Computed values

[r²SCAN] Na2NbSbO6 [R3]: calculated energy band gap = 3.44 eV
[r²SCAN] barium scandium chromium nitride (Ba2ScCrN4) [P-1]: atomic volume = 17.4 Å³/atom
[r²SCAN] manganese iridium arsenide (MnIrAs) [F-43m]: formation energy with respect to competing phases = 127 meV per atom, total DOS at the Fermi energy = 0.42 per eV per atom
[r²SCAN] tantalum nitride (Ta4N) [C2/m]: ΔHf = -0.63 eV atom⁻¹
[r2SCAN+rVV10] titanium telluride (Ti4Te5) [C2/m]: mass per unit volume = 6.22 g cm⁻³, formation energy with respect to competing phases = 19 meV per atom, crystal binding energy relative to isolated atoms = 4.42 eV atom⁻¹, total DOS at the Fermi energy = 0.54 per eV per atom
[r²SCAN] cesium magnesium fluoride (Cs4Mg3F10) [Cmce], (010) surface plane: E_surf = 0.40 J/m^2
[r²SCAN] MgSi(BO3)2 [R-3]: G = 119 GPa, elastic modulus (E) = 293 GPa
[r2SCAN+U] nickel molybdenum oxide (NiMoO3) [P1]: total magnetic moment per atom = 0.00 μB/atom